mBJ run on GeSnS2 (P4mm) finished: harmonic average of the effective mass of holes over crystal directions = 0.527 m_0